DFT results

We ran DFT-PBEsol on rhombohedral ordered CdS<sub>0.8</sub>Se<sub>0.2</sub>(11-20) surface in R-3m, No. 166 (5.8 Å thick film) and found that its density of states within about 0.2 eV of the Fermi energy is 0.322 states/eV per atom.

We ran optB88-vdW on a 2D slab of monoclinic Hf<sub>2</sub>Sn<sub>3</sub>Se<sub>10</sub> in C2/m, No. 12 (1-layer-thick film) and found that its density of states within about 0.2 eV of the Fermi energy is 0.234 states/eV per atom.

When tetragonal Hf<sub>8</sub>Sn(100) surface in I4/mmm, No. 139 (9.5 Å thick film) is calculated with SCAN+rVV10 (remark: doubtful), the density of states within about 0.2 eV of the Fermi energy is 1.151 states/eV per atom.

We ran DFT (LDA) on tetragonal Ga<sub>2</sub>Al in P4/mmm, No. 123 and found that its density of states within about 0.2 eV of the Fermi energy is 0.410 states/eV per atom and its average electron speed at the Fermi level is 11.09 10⁵ m/s.

When monoclinic Pt<sub>2</sub>AuZn<sub>6</sub>(010) surface in C2/m, No. 12 (3.8 Å thick film) is calculated with DFT-PBEsol, the density of states within about 0.2 eV of the Fermi energy is 0.321 states/eV per atom.

We ran DFT-PBEsol on tetragonal Ta<sub>2</sub>Mn(001) surface in I4/mmm, No. 139 (19.3 Å thick film) and found that its density of states within about 0.2 eV of the Fermi energy is 0.733 states/eV per atom.

We ran MVS on a thin (11-20)-oriented layer of Sc<sub>4</sub>Pt<sub>2</sub>CuZn (~9 Å slab cut parallel to {110} of the cubic parent structure, with Au occupying the outermost Cu sites) and found that its density of states within about 0.2 eV of the Fermi energy is 0.711 states/eV per atom.

We ran DFT-r2SCAN on cubic IrPt<sub>3</sub> in Pm-3m, No. 221 and found that its density of states within about 0.2 eV of the Fermi energy is 1.401 states/eV per atom and its average electron speed at the Fermi level is 3.959 10⁵ m/s.

When rhombohedral Rh<sub>4</sub>Co(11-20) surface in R-3m, No. 166 (5.3 Å thick film) is calculated with r²SCAN+rVV10, the density of states within about 0.2 eV of the Fermi energy is 1.150 states/eV per atom, the near-E<sub>F</sub> spin polarization is -10.71 % and the maximum site-projected spin moment is 2.258 μ_B.

We ran DFT-PBEsol on PdPt2NiGe2 in P3m1 and found that its density of states within about 0.2 eV of the Fermi energy is 0.394 states/eV per atom, its G<sub>Hill</sub> is 52.85 GPa, its Hill-averaged Young's modulus is 143.9 GPa, its elastic stiffness coefficient c<sub>11</sub> is 274.7 GPa, its elastic stiffness coefficient c<sub>12</sub> is 176.1 GPa and its elastic stiffness coefficient c<sub>13</sub> is 136.0 GPa.

We ran DFT-HSE06 on orthorhombic Ti<sub>2</sub>NbGe<sub>6</sub>(001) surface in C222, No. 21 (13.5 Å thick film) and found that its density of states within about 0.2 eV of the Fermi energy is 0.482 states/eV per atom.

We ran DFT-r2SCAN on a (10-10) film of Ca6AuSb2 (about 14 Å thick (on the ordered crystal's own axes), with Ba for the outermost Ca) and found that its density of states within about 0.2 eV of the Fermi energy is 0.477 states/eV per atom.

When a thin (001)-oriented layer of DyTiGe (approximately 8 Å thick, with Sc on the outermost Dy sites) is calculated with DFT-HSE06, the density of states within about 0.2 eV of the Fermi energy is 0.237 states/eV per atom, the near-E<sub>F</sub> spin polarization is 60.68 % and the maximum site-projected spin moment is 0.784 μ_B.

We ran DFT-HSE06 on the (11-20) surface of Ta4Mo3 in R3m (6.8 Å film) and found that its density of states within about 0.2 eV of the Fermi energy is 0.774 states/eV per atom.

We ran DFT (LDA) on tetragonal HfTaC<sub>2</sub>(100) surface in P4/nmm, No. 129 (4.8 Å thick film) and found that its density of states within about 0.2 eV of the Fermi energy is 0.481 states/eV per atom.

We ran DFT-PBEsol on the (110) surface of HfRuSb in F-43m (13.2 Å film) and found that its density of states within about 0.2 eV of the Fermi energy is 0.977 states/eV per atom.

When tetragonal LaScRhSi<sub>2</sub> in I-4m2, No. 119 is calculated with DFT-PBEsol, the density of states within about 0.2 eV of the Fermi energy is 0.483 states/eV per atom, the G<sub>Hill</sub> is 41.73 GPa, the Hill-averaged Young's modulus is 111.8 GPa, the elastic stiffness coefficient c<sub>11</sub> is 146.6 GPa, the elastic stiffness coefficient c<sub>12</sub> is 123.8 GPa and the elastic stiffness coefficient c<sub>13</sub> is 77.24 GPa.

We ran r²SCAN+D3(BJ) on orthorhombic ordered Hf<sub>0.5</sub>Zr<sub>0.5</sub>N in Pmmn, No. 59 and found that its density of states within about 0.2 eV of the Fermi energy is 0.262 states/eV per atom.

We ran DFT-PBEsol on rhombohedral Ta<sub>3</sub>Mo<sub>4</sub> in R-3m, No. 166 and found that its density of states within about 0.2 eV of the Fermi energy is 0.472 states/eV per atom.

When Y3NiGa3Sn2 in P-62m is calculated with DFT-PBEsol, the density of states within about 0.2 eV of the Fermi energy is 0.484 states/eV per atom, the G<sub>Hill</sub> is 39.64 GPa, the Hill-averaged Young's modulus is 101.5 GPa, the elastic stiffness coefficient c<sub>11</sub> is 109.5 GPa, the elastic stiffness coefficient c<sub>12</sub> is 62.95 GPa and the elastic stiffness coefficient c<sub>13</sub> is 50.18 GPa.

We ran DFT-r2SCAN on L12 PtCu<sub>3</sub>(311) surface (4.4 Å thick film) and found that its density of states within about 0.2 eV of the Fermi energy is 0.384 states/eV per atom.

When the (10-10) surface of Sc4RhPd2Ag in R-3m (6.7 Å film) is calculated with r²SCAN+D3(BJ), the density of states within about 0.2 eV of the Fermi energy is 0.750 states/eV per atom.

When tetragonal NbPd<sub>2</sub>(110) surface in I4/mmm, No. 139 (11.8 Å thick film) is calculated with DFT-r2SCAN, the density of states within about 0.2 eV of the Fermi energy is 0.689 states/eV per atom.

We ran DFT-HSE06 on tetragonal Co<sub>3</sub>GaAl<sub>2</sub>(110) surface in P4/mmm, No. 123 (4.0 Å thick film) and found that its density of states within about 0.2 eV of the Fermi energy is 0.236 states/eV per atom, its near-E<sub>F</sub> spin polarization is 19.89 % and its maximum site-projected spin moment is 1.708 μ_B.

We ran DFT-HSE06 on a thin (101)-oriented layer of Sc<sub>5</sub>Pd<sub>4</sub>Al (~10 Å slab cut parallel to {510} of the cubic parent structure, with Rh occupying the outermost Pd sites) and found that its density of states within about 0.2 eV of the Fermi energy is 0.541 states/eV per atom.

When monoclinic CuNi<sub>3</sub>Sn<sub>2</sub>Sb(010) surface in Cm, No. 8 (8.0 Å thick film) is calculated with DFT-r2SCAN, the density of states within about 0.2 eV of the Fermi energy is 0.614 states/eV per atom.

When tetragonal VHfTaC<sub>3</sub> in I4mm, No. 107 is calculated with HSE03, the density of states within about 0.2 eV of the Fermi energy is 0.412 states/eV per atom.

We ran DFT-PBEsol on orthorhombic VW<sub>2</sub>Si<sub>6</sub> in C222, No. 21 and found that its density of states within about 0.2 eV of the Fermi energy is 0.278 states/eV per atom, its G<sub>Hill</sub> is 167.0 GPa, its Hill-averaged Young's modulus is 399.5 GPa, its Poisson's ratio ν<sub>H</sub> in the Hill approximation is 0.196, its polycrystalline longitudinal sound velocity is 7.293 km s⁻¹ and its transverse elastic wave velocity in the polycrystal is 4.482 km s⁻¹.

When tetragonal Zr<sub>2</sub>Sn(101) surface in I4/mcm, No. 140 (6.6 Å thick film) is calculated with optB88-vdW, the density of states within about 0.2 eV of the Fermi energy is 1.208 states/eV per atom.

When monoclinic Pd<sub>2</sub>Au<sub>3</sub>Sn<sub>2</sub>(110) surface in C2/m, No. 12 (9.8 Å thick film) is calculated with DFT-PBEsol, the density of states within about 0.2 eV of the Fermi energy is 0.447 states/eV per atom.

We ran rVV10 on the (001) surface of IrCo in I41/amd (9.3 Å film) (remark: doubtful) and found that its density of states within about 0.2 eV of the Fermi energy is 1.379 states/eV per atom, its near-E<sub>F</sub> spin polarization is -10.97 % and its maximum site-projected spin moment is 1.248 μ_B.

We ran DFT-PBEsol on SrAuSn2 in Cmcm (remark: doubtful) and found that its density of states within about 0.2 eV of the Fermi energy is 0.321 states/eV per atom.